Formula & Symmetry & Case & Theory & Calculated energy band gap [eV] & experiment \\
\hline
BaAlGeH & P3m1 & - & MS2 & 0.91 & - \\
wurtzite GaN & P63mc & on the lattice of AlN & GW (G0W0 from PBE) & 3.75 & unstrained GaN (wurtzite, P63mc): band gap = 3.44 eV (300 K) \\